Calculated properties

HfP2Se6 (Fdd2) by r2SCAN+rVV10 shifted to the HSE06 gap => calculated absorption onset relative to the band gap 0.08 eV, direct-transition absorption onset at α = 10 × 10⁴ cm⁻¹ 2.95 eV, direct-transition absorption coefficient α(589 nm) 0.00 per μm, limiting efficiency of a 0.5-micrometre-thick solar cell based on the direct absorption spectrum 9.3 %
tetragonal MnCrTiO6 (P42nm, no. 102) by r2SCAN+U shifted to the HSE06 gap => calculated absorption onset relative to the band gap 0.03 eV, direct-transition absorption onset at α = 10 × 10⁴ cm⁻¹ 2.01 eV, direct-transition absorption coefficient α(589 nm) 12 per μm, limiting efficiency of a 0.5-micrometre-thick solar cell based on the direct absorption spectrum 26.4 %
Cs2Bi2ZnSe5 (Pnma) by r2SCAN shifted to the HSE06 gap + spin-orbit coupling => calculated absorption onset relative to the band gap 0.08 eV, direct-transition absorption onset at α = 10 × 10⁴ cm⁻¹ 2.01 eV, direct-transition absorption coefficient α(589 nm) 13 per μm, limiting efficiency of a 0.5-micrometre-thick solar cell based on the direct absorption spectrum 29.3 %
rhombohedral Mg3CrTa3N8 (R-3m, no. 166) by r2SCAN shifted to the HSE06 gap => calculated absorption onset relative to the band gap 0.07 eV, direct-transition absorption onset at α = 10 × 10⁴ cm⁻¹ 1.97 eV, direct-transition absorption coefficient α(589 nm) 13 per μm, limiting efficiency of a 0.5-micrometre-thick solar cell based on the direct absorption spectrum 30.1 %
Zn3SbBr3 (Pm) by r2SCAN+rVV10 shifted to the HSE06 gap => calculated absorption onset relative to the band gap 1.13 eV, direct-transition absorption onset at α = 10 × 10⁴ cm⁻¹ 3.23 eV, direct-transition absorption coefficient α(589 nm) 0.62 per μm, limiting efficiency of a 0.5-micrometre-thick solar cell based on the direct absorption spectrum 14.3 %
triclinic Ga27As25N2 (P1, no. 1) by r2SCAN shifted to the HSE06 gap => calculated absorption onset relative to the band gap 0.13 eV, direct-transition absorption onset at α = 10 × 10⁴ cm⁻¹ 2.34 eV, direct-transition absorption coefficient α(589 nm) 5.4 per μm, limiting efficiency of a 0.5-micrometre-thick solar cell based on the direct absorption spectrum 25.1 %
monoclinic Rb3La2PrTe6 (C2/m, no. 12) by r2SCAN+rVV10 shifted to the HSE06 gap (remark: 4f levels left out) => calculated absorption onset relative to the band gap 0.57 eV, direct-transition absorption onset at α = 10 × 10⁴ cm⁻¹ 2.82 eV, direct-transition absorption coefficient α(589 nm) 0.00 per μm, limiting efficiency of a 0.5-micrometre-thick solar cell based on the direct absorption spectrum 6.7 %
monoclinic Tl5SbSe4 (C2/m, no. 12) by r2SCAN shifted to the HSE06 gap + spin-orbit coupling => calculated absorption onset relative to the band gap 0.10 eV, direct-transition absorption onset at α = 10 × 10⁴ cm⁻¹ 1.32 eV, direct-transition absorption coefficient α(589 nm) 44 per μm, limiting efficiency of a 0.5-micrometre-thick solar cell based on the direct absorption spectrum 7.1 %
triclinic KP15 (P-1, no. 2) by r2SCAN+rVV10 shifted to the HSE06 gap => calculated absorption onset relative to the band gap 0.34 eV, direct-transition absorption onset at α = 10 × 10⁴ cm⁻¹ 2.61 eV, direct-transition absorption coefficient α(589 nm) 0.00 per μm, limiting efficiency of a 0.5-micrometre-thick solar cell based on the direct absorption spectrum 13.8 %
monoclinic Na3Cd2FeO6 (C2/m, no. 12) by r2SCAN+U shifted to the HSE06 gap => calculated absorption onset relative to the band gap 0.15 eV, direct-transition absorption onset at α = 10 × 10⁴ cm⁻¹ 2.22 eV, direct-transition absorption coefficient α(589 nm) 4.1 per μm, limiting efficiency of a 0.5-micrometre-thick solar cell based on the direct absorption spectrum 20.8 %
monoclinic Lu3PO3 (C2/m, no. 12) by r2SCAN shifted to the HSE06 gap => calculated absorption onset relative to the band gap 0.42 eV, direct-transition absorption onset at α = 10 × 10⁴ cm⁻¹ 2.68 eV, direct-transition absorption coefficient α(589 nm) 0.00 per μm, limiting efficiency of a 0.5-micrometre-thick solar cell based on the direct absorption spectrum 11.9 %
monoclinic Li3ErY2Te6 (C2/m, no. 12) by r2SCAN+rVV10 shifted to the HSE06 gap (remark: 4f levels left out) => calculated absorption onset relative to the band gap 1.23 eV, direct-transition absorption onset at α = 10 × 10⁴ cm⁻¹ 2.93 eV, direct-transition absorption coefficient α(589 nm) 0.00 per μm, limiting efficiency of a 0.5-micrometre-thick solar cell based on the direct absorption spectrum 3.5 %
orthorhombic NiP3O9 (Pccn, no. 56) by r2SCAN+U shifted to the HSE06 gap => calculated absorption onset relative to the band gap 0.30 eV, direct-transition absorption onset at α = 10 × 10⁴ cm⁻¹ 2.30 eV, direct-transition absorption coefficient α(589 nm) 0.66 per μm, limiting efficiency of a 0.5-micrometre-thick solar cell based on the direct absorption spectrum 16.8 %
orthorhombic EuV2O6(IO3) (Pbcm, no. 57) by r2SCAN shifted to the HSE06 gap => calculated absorption onset relative to the band gap 0.01 eV, direct-transition absorption onset at α = 10 × 10⁴ cm⁻¹ 2.83 eV, direct-transition absorption coefficient α(589 nm) 0.00 per μm, limiting efficiency of a 0.5-micrometre-thick solar cell based on the direct absorption spectrum 8.5 %
monoclinic SrLaMnN4 (P21/m, no. 11) by r2SCAN shifted to the HSE06 gap => calculated absorption onset relative to the band gap 0.12 eV, direct-transition absorption onset at α = 10 × 10⁴ cm⁻¹ 2.47 eV, direct-transition absorption coefficient α(589 nm) 0.00 per μm, limiting efficiency of a 0.5-micrometre-thick solar cell based on the direct absorption spectrum 17.3 %
C10H10Br4MnN2 (C2/c) by r2SCAN+rVV10 shifted to the HSE06 gap => calculated absorption onset relative to the band gap 0.00 eV, direct-transition absorption onset at α = 10 × 10⁴ cm⁻¹ 2.94 eV, direct-transition absorption coefficient α(589 nm) 5.4 per μm, limiting efficiency of a 0.5-micrometre-thick solar cell based on the direct absorption spectrum 17.5 %
monoclinic Tl3Bi2ScTe6 (C2/m, no. 12) by r2SCAN shifted to the HSE06 gap + spin-orbit coupling => calculated absorption onset relative to the band gap 0.39 eV, direct-transition absorption onset at α = 10 × 10⁴ cm⁻¹ 1.28 eV, direct-transition absorption coefficient α(589 nm) 62 per μm, limiting efficiency of a 0.5-micrometre-thick solar cell based on the direct absorption spectrum 3.2 %
triclinic CoSc6Br10 (P-1, no. 2) by r2SCAN+rVV10 shifted to the HSE06 gap => calculated absorption onset relative to the band gap 0.04 eV, direct-transition absorption onset at α = 10 × 10⁴ cm⁻¹ 1.82 eV, direct-transition absorption coefficient α(589 nm) 20 per μm, limiting efficiency of a 0.5-micrometre-thick solar cell based on the direct absorption spectrum 21.8 %
tetragonal InGeMoO6 (P42nm, no. 102) by r2SCAN+U shifted to the HSE06 gap => calculated absorption onset relative to the band gap 0.34 eV, direct-transition absorption onset at α = 10 × 10⁴ cm⁻¹ 3.31 eV, direct-transition absorption coefficient α(589 nm) 0.00 per μm, limiting efficiency of a 0.5-micrometre-thick solar cell based on the direct absorption spectrum 8.5 %
triclinic AgBr2Cl5 (P1, no. 1) by r2SCAN+rVV10 shifted to the HSE06 gap => calculated absorption onset relative to the band gap 0.16 eV, direct-transition absorption onset at α = 10 × 10⁴ cm⁻¹ 2.80 eV, direct-transition absorption coefficient α(589 nm) 0.00 per μm, limiting efficiency of a 0.5-micrometre-thick solar cell based on the direct absorption spectrum 8.0 %
monoclinic SnGe2Se3 (P21/m, no. 11) by r2SCAN+rVV10 shifted to the HSE06 gap => calculated absorption onset relative to the band gap 0.12 eV, direct-transition absorption onset at α = 10 × 10⁴ cm⁻¹ 1.59 eV, direct-transition absorption coefficient α(589 nm) 42 per μm, limiting efficiency of a 0.5-micrometre-thick solar cell based on the direct absorption spectrum 11.2 %
monoclinic Sr3Pa2MgP6 (C2/m, no. 12) by r2SCAN+rVV10 shifted to the HSE06 gap => calculated absorption onset relative to the band gap 0.20 eV, direct-transition absorption onset at α = 10 × 10⁴ cm⁻¹ 1.84 eV, direct-transition absorption coefficient α(589 nm) 34 per μm, limiting efficiency of a 0.5-micrometre-thick solar cell based on the direct absorption spectrum 25.9 %
orthorhombic GeSb2Te4 (Pbam, no. 55) by r2SCAN shifted to the HSE06 gap + spin-orbit coupling => calculated absorption onset relative to the band gap 0.54 eV, direct-transition absorption onset at α = 10 × 10⁴ cm⁻¹ 1.12 eV, direct-transition absorption coefficient α(589 nm) 41 per μm, limiting efficiency of a 0.5-micrometre-thick solar cell based on the direct absorption spectrum 6.8 %
Ag3Cr3TiS8 (Cm) by r2SCAN shifted to the HSE06 gap => calculated absorption onset relative to the band gap 0.09 eV, direct-transition absorption onset at α = 10 × 10⁴ cm⁻¹ 2.07 eV, direct-transition absorption coefficient α(589 nm) 12 per μm, limiting efficiency of a 0.5-micrometre-thick solar cell based on the direct absorption spectrum 28.5 %
rhombohedral BaSrBiAt (R3m, no. 160) by r2SCAN+rVV10 shifted to the HSE06 gap => calculated absorption onset relative to the band gap 0.09 eV, direct-transition absorption onset at α = 10 × 10⁴ cm⁻¹ 1.89 eV, direct-transition absorption coefficient α(589 nm) 15 per μm, limiting efficiency of a 0.5-micrometre-thick solar cell based on the direct absorption spectrum 30.4 %
monoclinic FeTi2O5 (C2/c, no. 15) by r2SCAN+U shifted to the HSE06 gap => calculated absorption onset relative to the band gap 0.09 eV, direct-transition absorption onset at α = 10 × 10⁴ cm⁻¹ 2.35 eV, direct-transition absorption coefficient α(589 nm) 4.4 per μm, limiting efficiency of a 0.5-micrometre-thick solar cell based on the direct absorption spectrum 20.4 %
tetragonal Hf3Pt4Bi2Sb2 (I-42m, no. 121) by r2SCAN shifted to the HSE06 gap => calculated absorption onset relative to the band gap 0.66 eV, direct-transition absorption onset at α = 10 × 10⁴ cm⁻¹ 1.66 eV, direct-transition absorption coefficient α(589 nm) 34 per μm, limiting efficiency of a 0.5-micrometre-thick solar cell based on the direct absorption spectrum 12.7 %
CdPdO3 (R-3) by r2SCAN shifted to the HSE06 gap => calculated absorption onset relative to the band gap 0.19 eV, direct-transition absorption onset at α = 10 × 10⁴ cm⁻¹ 2.74 eV, direct-transition absorption coefficient α(589 nm) 0.00 per μm, limiting efficiency of a 0.5-micrometre-thick solar cell based on the direct absorption spectrum 9.0 %
La2TaON3 (Immm) by r2SCAN shifted to the HSE06 gap => calculated absorption onset relative to the band gap 0.65 eV, direct-transition absorption onset at α = 10 × 10⁴ cm⁻¹ 2.63 eV, direct-transition absorption coefficient α(589 nm) 4.0 per μm, limiting efficiency of a 0.5-micrometre-thick solar cell based on the direct absorption spectrum 17.9 %
tetragonal Ba3Fe2O5Te (P4/mmm, no. 123) by r2SCAN shifted to the HSE06 gap => calculated absorption onset relative to the band gap 0.07 eV, direct-transition absorption onset at α = 10 × 10⁴ cm⁻¹ 2.87 eV, direct-transition absorption coefficient α(589 nm) 2.4 per μm, limiting efficiency of a 0.5-micrometre-thick solar cell based on the direct absorption spectrum 23.1 %
Cs6Po2O (P-3m1) by r2SCAN+rVV10 shifted to the HSE06 gap => calculated absorption onset relative to the band gap 0.12 eV, direct-transition absorption onset at α = 10 × 10⁴ cm⁻¹ 2.92 eV, direct-transition absorption coefficient α(589 nm) 0.00 per μm, limiting efficiency of a 0.5-micrometre-thick solar cell based on the direct absorption spectrum 12.8 %
trigonal RbMgRuCl6 (P312, no. 149) by r2SCAN+rVV10 shifted to the HSE06 gap => calculated absorption onset relative to the band gap 0.02 eV, direct-transition absorption onset at α = 10 × 10⁴ cm⁻¹ 4.20 eV, direct-transition absorption coefficient α(589 nm) 0.00 per μm, limiting efficiency of a 0.5-micrometre-thick solar cell based on the direct absorption spectrum 8.9 %